Formula, Space group, Theory, Superconducting Tc within the isotropic approximation to Eliashberg theory [K]
titanium oxide (Ti5O), "C2/c, No. 15", isotropic Eliashberg theory in r2SCAN, 1.0
intermetallic TiSn2, "Fddd, No. 70", isotropic Eliashberg theory in PBEsol, 1.3